compound & symmetry & case & theory & remark & result \\
\hline
amorphous In-Ga-Zn oxide (In:Ga:Zn = 4:1:1) & - & Ga atom (bonded to 4 O at 1.85 to 1.93 Å), defect-free, quenched sample 6 & HSE06 on r²SCAN geometries & such values missed their lab check; a learned potential made the glass; the sign means little, as η is near 1 & quadrupole coupling C_Q of ⁷¹Ga 16.5 MHz \\
alpha-quartz silica & - & gallium–zirconium defect pair (Ga_{Si}–Zr_{Si}), net spin 2 μB at charge +1 and 1 μB at charge 0, in a metastable form at charge +1 & HSE06 & the same atoms are lower as another defect; from an extrapolated curve; such values missed their lab check & relaxation energy (charge +1, from the geometry of charge 0) 0.98 eV; Huang Rhys factor (charge +1, from the geometry of charge 0) 25 \\
aluminum nitride & - & aluminum-site strontium, charge 0, spin 1/2, about Cs symmetry, nucleus: Al with 4 N at 1.87 to 1.90 Å, 4.48 Å from the atom with the most spin, mean of 2 alike & HSE06 & - & quadrupole coupling eQVzz/h of ²⁷Al -2.83 MHz; field-gradient asymmetry η 0.63; net spin on the atom (in its Voronoi cell) 0.005 electrons; net p spin on the atom (in its PAW sphere) 0.003 electrons; net d spin on the atom (in its PAW sphere) 0.002 electrons \\
amorphous gallium-zinc oxide (5:1 Ga:Zn) & - & O atom (neighbours Ga at 1.83 Å (which has 4 O), Ga at 1.94 Å (4 O), Ga at 2.09 Å (5 O); 3.92 Å from the defect) at an O vacancy (charge +1; the missing O was bonded to 4 Ga; nearest metals Ga at 1.8 Å, Ga at 2.0 Å, Ga at 2.2 Å, Ga at 2.4 Å and Ga at 3.0 Å) & LAK on r²SCAN geometries & a learned potential made the glass; this form is never the stable one in HSE06 & net s spin on the atom (in its PAW sphere) 0.013 electrons; net p spin on the atom (in its PAW sphere) 0.055 electrons \\
amorphous In-Ga-Zn oxide (In:Ga:Zn = 1:1:2) & - & Zn atom (bonded to 4 O; 3.51 Å from the defect) at an O vacancy (charge 0; the missing O was bonded to 1 Ga and 3 Zn; nearest metals Ga at 1.4 Å, Zn at 1.7 Å, Zn at 1.7 Å, Zn at 2.3 Å and Zn at 3.3 Å) & HSE06 on r²SCAN geometries & such values missed their lab check; a learned potential made the glass & quadrupole coupling C_Q of ⁶⁷Zn 19.8 MHz \\
hexagonal lanthanum oxide & - & germanium–germanium defect pair (Ge_{La}–Ge_{La}), in its lowest form at each charge & DD-r²SCAN & not checked against measurements & lowest principal value of the elastic dipole (positive if it expands the crystal) (charge 0) -18.3 eV; middle principal value of the elastic dipole (positive if it expands the crystal) (charge 0) -13.1 eV; highest principal value of the elastic dipole (positive if it expands the crystal) (charge 0) 2.2 eV \\
Sn_Si in NiSi(010) (Ni/Si-terminated, site depth 3.3 Å) & - & axes b < a < c & BEEF-vdW on rescaled rev-vdW-DF2 geometries & the same calculation in rev-vdW-DF2 missed its lab check on pure metals & substitution energy (Sn taken from solid α-Sn, Si returned to solid Si) 1.27 eV; segregation energy (from the like site 5.0 Å deep, negative if this site is favored) -0.12 eV \\
fluorinated monoclinic HfO2(-111), with 18.3 F per nm² & - & surface F atom (bonded to 2 Hf; 2.6 Å below the adsorbate-free surface's top heavy atom; one of 3 alike) beside intact adsorbed Sn(NMe2)4, coverage 0.76 per nm² & r²SCAN+rVV10 & the surface is metastable, as it has a lower form; a bond of the surface opens & shortest bond length F-Hf 2.09 Å; longest bond length F-Hf 2.16 Å \\
α-Al2O3 & R-3c & C on O's site, net spin 0 μB at charge +6 and 1 μB at charge +5, in a metastable form at charge +5 & DD-r²SCAN & it has rearranged away from the named sites; one charge is never the lowest (negative U); the same atoms are lower as another defect; an unsure charge correction & mass-weighted displacement ΔQ between the charge states (+6/+5) 2.96 amu^½ Å; largest displacement of an atom between the charge states (+6/+5) 0.42 Å \\
monoclinic HfO₂ (P21/c) alloyed with Mg and W at 6.25% and 6.25% of the metal sites, respectively & - & stress-free, one quasi-random Hf28Mg2W2O64 cell & HSE06 & not checked against measurements & mean optical permittivity 4.33 \\
aqueous Si–N cleavage of the SiF₃-NHSiH₃ cluster model of SiN_x with water as the reactant and H₃PO₄ as the promoter & - & 3 further explicit waters, etchant at 1 mol/L, associative path & ωB97M-V/SMD//B3LYP-D4 & this method missed its lab check & Gibbs energy of the first intermediate relative to the separated reactants (adduct, 25 °C) -1.4 kJ/mol \\
amorphous In-Ga-Zn oxide (In:Ga:Zn = 2:1:2) & - & O atom (neighbours In at 2.08 Å (which has 4 O), Ga at 2.10 Å (4 O), Ga at 2.15 Å (5 O), In at 2.24 Å (6 O); 2.33 Å from the defect) at an O vacancy with one H 3.6 Å away (charge 0; as H on metal; the missing O was bonded to 1 In, 1 Ga and 1 Zn; the metals nearest to the vacant site are In at 1.9 Å, In at 2.0 Å, In at 2.1 Å, In at 3.3 Å and In at 3.8 Å) & LAK on r²SCAN geometries & a learned potential made the glass; this form is never the stable one in HSE06 & net s spin on the atom (in its PAW sphere) 0.004 electrons; net p spin on the atom (in its PAW sphere) 0.066 electrons \\
polar orthorhombic (Pca21) Hf0.5Zr0.5O2 with Tm on 12.5% of the cation sites and compensating vacancies on 3.12% of the O sites & - & stress-free, one quasi-random Hf14Zr14Tm4O62 cell & r²SCAN+rVV10 & - & mean Born effective charge of Tm 3.90 e; mean Born effective charge of Hf 5.16 e; mean Born effective charge of Zr 5.28 e; mean Born effective charge of O -2.61 e \\
vacancy-compensated Zn-doped Pca2₁ ZrO₂, Zn on 3.12% of cation sites and vacancies on 1.56% of O sites & - & (001) film at +2% biaxial strain, one quasi-random Zr31ZnO63 cell, single domain, axis 1 the long one and 3 along the polarization as counted from fluorite & r²SCAN+rVV10 & not checked against measurements & elastic constant C11 243 GPa; elastic constant C22 348 GPa; elastic constant C33 342 GPa; elastic constant C23 107 GPa; elastic constant C13 73 GPa; elastic constant C12 72 GPa \\
amorphous InGaZnO4 with 6.9 OH per nm² & - & band of the rock of CH3 bonded to Si (the higher in wavenumber of 2 such; 2 modes per cell) at the reacting site after the step O-H* + O-SiMe2(NMe2)* → (O)2SiMe2* + HNMe2 (earlier: SiMe2(NMe2)2 binds at O-H and loses NMe2 as HNMe2), 1.2 nm² cell & PBEsol & not checked against measurements; one small patch, and a learned potential made the glass; the product may have lower forms; rough, from few k-points & infrared intensity (per cell, summed over both in-plane directions) 47 km/mol \\
homogeneous gas reaction in which CoCl₂ and AlI₃ swap ligands to yield CoClI and AlClI₂ & - & - & CCSD(T)//ωB97X-D3(BJ) & not checked against measurements & reaction enthalpy at 298 K -24.0 kJ/mol \\
SiOₓ (amorphous, x = 1.75, cell formula Si₄₀O₇₀) & - & reaction Si-O + H2 → Si-H + H-O of one molecule with one Si-O bond, at one 1.65 Å bond picked for a low transition state, with the attacked Si bonded to 3 O and 1 Si, and the leaving O to 2 Si at an angle of 135° to the bond & PBE0-D3(BJ) on r²SCAN+rVV10 geometries & barely checked against measurements; the glass is a bond-switching model; probably about 0.2 eV too low, to judge by coupled cluster on molecules & transition-state energy (relative to the free gas and the empty glass) 1.86 eV; activation barrier (from the molecule's lowest state beside the bond) 1.99 eV \\
4H-silicon carbide & P6₃mc & sulfur–silicon defect pair (S_{C}–Si_{C}), 4H polytype, charge 0, C1 symmetry, local vibrational mode: the 2nd highest of 3, in a phonon gap & RPBE at r²SCAN's lattice & its lab check passed, but had no case like this & harmonic wavenumber 665 cm-1 \\
bilayer of GaSe-type GaInSe2 (Se-Ga-In-Se from the bottom) on SnSe2 in AbC AccA stacking & - & sites lettered from the bottom, anions in capitals, strained to a common lattice & rev-vdW-DF2 & not checked against measurements & valence band maximum relative to the vacuum above -6.089 eV; conduction band minimum relative to the vacuum above -5.597 eV \\
ZrO₂(1̄11) (monoclinic, hydroxylated, bridging OH at 4.5 nm⁻²) & - & Hf atom (in C6H16HfN2; bonded to 2 N, and to 4 O of the surface) of the adsorbed product of the step O-H* + O-Hf(NEtMe)3* → (O)2Hf(NEtMe)2* + HNEtMe (earlier: Hf(NEtMe)4 binds at O-H and loses NEtMe as HNEtMe), coverage 0.75 per nm² & PBEsol ΔSCF on r²SCAN+rVV10 geometries & not checked against measurements; the product may have lower forms; less sure for a transition metal in a compound & core-level Hf 4f7/2 binding-energy shift (relative to Hf bonded to 4 N in gaseous Hf(NEtMe)4) -0.21 eV \\
wurtzite GaN & P63mc & Mn on Ga's site next to interstitial Li, charge 0, spin 5/2, about Cs symmetry, nucleus: Ga with 4 N at 1.91 to 1.97 Å, 3.04 Å from the atom with the most spin & HSE06 & the isotropic part lacks core polarization & principal ⁶⁹Ga hyperfine value (smallest in size) 7.27 MHz; principal ⁶⁹Ga hyperfine value (middle in size) 8.02 MHz; principal ⁶⁹Ga hyperfine value (largest in size) 9.83 MHz \\
silicon carbodiimide nitride & Aea2 & interstitial cobalt, in the growth that favours it most, with chemical potentials relative to the elements of 0 eV for Co & r²SCAN with HSE06 band edges & a lower state may be missing; not checked against measurements & formation energy with Fermi level at valence band top (charge +1) -0.44 eV; formation energy with Fermi level at valence band top (charge 0) 2.64 eV; formation energy with Fermi level at valence band top (charge -1) 6.55 eV; formation energy with Fermi level at valence band top (charge -2) 10.59 eV; formation energy with Fermi level in mid gap 2.44 eV \\
As₂GaIn & - & PKA on the Ga sublattice, CuAu-ordered zinc blende structure, bonded to 4 As, 144-atom cell at 0 K, kicked about 3° off [100], 51° from pointing at a bonded neighbour, on a line that passes 1.9 Å from the As atom 4.5 Å ahead, one trajectory after a recoil of 17.2 eV & r²SCAN molecular dynamics & - & potential energy over the perfect crystal's (at 6.22 fs) 0.74 eV; potential energy over the perfect crystal's (at 7.89 fs) 1.14 eV; potential energy over the perfect crystal's (at 11.29 fs) 2.08 eV; potential energy over the perfect crystal's (at 18.45 fs) 3.73 eV; potential energy over the perfect crystal's (at 26.06 fs) 4.18 eV; potential energy over the perfect crystal's (at 39.85 fs) 4.27 eV \\
atomic Br adsorbed on Si-terminated Mo3Si(110) precovered with 14.8 Si per nm² & - & 1.35 nm² cell & r²SCAN+rVV10//rev-vdW-DF2 & the same calculation in rev-vdW-DF2 missed its lab check on clean surfaces; the surface itself rearranges; the layer has a lower arrangement that the search missed & adsorption energy (negative if bound) -2.86 eV; change in adsorption energy from the clean surface (positive if weaker) 0.11 eV \\
β-Si₃N₄(101̄0) (NH₂: 4.5 nm⁻², NH: 4.5 nm⁻²) & - & band of the twist of NH2 bonded to Hf and Si (mixed with the wag of NH2 bonded to Hf and Si; rock of CH3 bonded to N; one mode per cell) at the reacting site after the step N-H* + Hf(NMe2)4 → N-Hf(NMe2)3* + HNMe2, 1.3 nm² cell & r²SCAN+rVV10 & such values missed their lab check in r2SCAN+rVV10; the product may have lower forms & harmonic wavenumber 1079 cm-1; harmonic wavenumber with D in place of H 827 cm-1 \\
zinc-blende GaP & F-43m & Hf on Ga's site, charge -1, spin 1, about C3v symmetry, nucleus: P with 3 Ga at 2.34 Å and 1 Hf at 2.49 Å, 2.49 Å from the atom with the most spin & HSE06 & - & net spin on the atom (in its Voronoi cell) 0.059 electrons; net s spin on the atom (in its PAW sphere) -0.004 electrons; net p spin on the atom (in its PAW sphere) -0.020 electrons; net d spin on the atom (in its PAW sphere) 0.016 electrons \\
amorphous In-Ga-Zn oxide (In:Ga:Zn = 2:1:3) & - & Ga atom (bonded to 5 O; 2.65 Å from the defect) at an O vacancy holding one H (charge -1; as H on metal; the missing O was bonded to 3 In; nearest metals In at 2.1 Å, In at 2.6 Å, In at 2.6 Å, Ga at 2.6 Å and Ga at 3.1 Å) & LAK on r²SCAN geometries & such values missed their lab check; a learned potential made the glass; the structure isn't a minimum in HSE06; it may ionize in a larger cell; metals trap two of the electrons, and in HSE06 such forms are almost never as stable as charge +1 & quadrupole coupling C_Q of ⁷¹Ga 18.4 MHz \\
outward O diffusion at Cu(100) & - & the most weakly bound atom of an adsorbed layer of 5.1 O atoms/nm² (3 per cell), with the others left on the surface, from its most stable site 2.15 to 4.3 Å deep to that up to 2.15 Å deep & rev-vdW-DF2 & not checked against measurements; not the effective barrier, as the route passes a lower minimum that would trap the atom & energy of the saddle point relative to the starting site (without zero-point energy) 0.29 eV \\
Sr/W co-substituted Pca2₁ Hf₀.₅Zr₀.₅O₂ (Sr on 6.25% of cation sites, W on 6.25% of cation sites) & - & stress-free, one quasi-random Hf14Zr14Sr2W2O64 cell, lowest unconstrained path found for polarization reversal in 32 formula units & PBEsol & not checked against measurements & switching barrier 14.4 meV per formula unit \\
clean Pt(111) surface & - & C atom (in CH3; bonded to 3 H, and to Pt of the surface) of the adsorbed product of the step GaMe3 → GaMe2* + Me*, coverage 0.94 per nm² & PBEsol ΔSCF on r²SCAN+rVV10 geometries & its lab check passed, but had no case like this; the program warned about the relaxation's electronic state; the product may have lower forms & core-level C 1s binding energy (from the Fermi level, calibrated to one measured line) 283.00 eV \\
HfSiO4 & I41/amd & Al on Si's site next to Si on Hf's site, charge 0, spin 1/2, about C1 symmetry, nucleus: O with 1 Si at 1.78 Å and 1 Al at 1.87 Å, with the most spin & r²SCAN on HSE06 geometries & a lower, rearranged state exists & quadrupole coupling eQVzz/h of ¹⁷O 9.39 MHz; net spin on the atom (in its Voronoi cell) 0.499 electrons \\
zinc oxide & - & zinc-site ruthenium, charge +2, no free-carrier scattering, 1e20 defects/cm³ & r²SCAN + T-matrix and Boltzmann transport & this method missed its lab check on dopants that give free carriers; the longest shear waves are probably too slow & mean phonon-defect scattering rate from the mass change alone (0.5 THz) 0.0038 ns⁻¹; mean phonon-defect scattering rate from the mass change alone (1 THz) 0.062 ns⁻¹ \\